DFT results

We ran rev-vdW-DF2 on the reaction AlH(CH3)2* → Al(CH3)2* + H* on Al/Ir-terminated IrAl(110) precovered with 15.6 Ir per nm² (1.02 nm² cell) (remark: this method missed its lab check on clean surfaces' barriers; an adsorbed state may be short-lived) and found that its reverse activation energy relative to the separately adsorbed products is 0.53 eV.